DFT results

Compound	Space group	System	Method	Remark	Result	experiment
AlB₂N₃	I4̄m2	(100) surface, 6.8 Å thick film	DFT-PBEsol	-	EA 4.01 eV	-
NbTaN₂	Imm2	(100) surface, 10.1 Å thick film	DFT-PBEsol	-	surface energy γ 3.61 J/m^2	-
GaZn₃Ag₈Li₄	Pm3̄m	-	SevenNet-0 (machine-learned potential)	-	atomic volume 16.1 Å3/atom	-
MgYAg	P-62m	(10-10) surface, 6.5 Å film	DFT-r2SCAN	-	E_vac − EF 3.06 eV	-
Zn₂CdMgO₄	Amm2	(010) surface, 8.0 Å thick film	PET-MAD-S 1.6 (machine-learned potential)	-	surface energy γ 2.30 J/m^2	-
ZrN	P63/mmc	neutral O interstitial, 36-atom cell, Zr-rich	DFT-PBEsol	doubtful: it includes the strain energy of another functional's geometry	E_f -1.16 eV	-
Ta3W5	Pmmm	-	DFT (LDA)	-	ΔHf -0.09 eV per atom	-
gallium(III) nitride	-	(10-10) film, approximately 14 Å thick	DFT-PBEsol	-	EA 4.13 eV	-
Ti2CN	R-3m	(11-20) surface, 6.1 Å film	PET-MAD-S 1.6 (machine-learned potential)	-	surface energy γ 3.44 J/m^2	-
α-CsCl	Pm-3m	-	DFT-PBEsol	-	a 4.071 Å	a = 4.12 Å (CsCl structure, 293 K)
Al₂CuS₄	-	tin dopant on an aluminum site (4-fold site) in a sheet, 1 out of 8	AM05	doubtful: it includes the strain energy of another functional's geometry	substitutional energy 2.06 eV	-
MoW₂NbS₈	P6̄m2	-	DFT (LDA)	doubtful	density of states N(E) averaged over approximately EF ± 0.4 eV 0.187 states/eV per atom	-